* MgHfZnSn [Pmmm]: r²SCAN interband ε<sub>2</sub> at 0.5 eV 22, interband ε<sub>2</sub> at 0.75 eV 19, interband ε<sub>2</sub> at 1 eV 16, interband ε<sub>2</sub> at 1.25 eV 18, interband ε<sub>2</sub> at 1.5 eV 18, interband ε<sub>2</sub> at 2 eV 21
* tetragonal Hf<sub>2</sub>Pd<sub>2</sub>Sn [P4/mbm]: r²SCAN interband ε<sub>2</sub> at 0.5 eV 24, interband ε<sub>2</sub> at 0.75 eV 26, interband ε<sub>2</sub> at 1 eV 39, interband ε<sub>2</sub> at 1.25 eV 38, interband ε<sub>2</sub> at 1.5 eV 27, interband ε<sub>2</sub> at 2 eV 22
* trigonal TiV<sub>8</sub>Mo<sub>3</sub> [P3m1]: r²SCAN interband ε<sub>2</sub> at 0.5 eV 69, interband ε<sub>2</sub> at 0.75 eV 57, interband ε<sub>2</sub> at 1 eV 56, interband ε<sub>2</sub> at 1.25 eV 50, interband ε<sub>2</sub> at 1.5 eV 46, interband ε<sub>2</sub> at 2 eV 35
* monoclinic Ba<sub>2</sub>CuSb<sub>2</sub> [C2/m]: r²SCAN+rVV10 interband ε<sub>2</sub> at 0.5 eV 0.87, interband ε<sub>2</sub> at 0.75 eV 1.3, interband ε<sub>2</sub> at 1 eV 2.5, interband ε<sub>2</sub> at 1.25 eV 5.0, interband ε<sub>2</sub> at 1.5 eV 12, interband ε<sub>2</sub> at 2 eV 15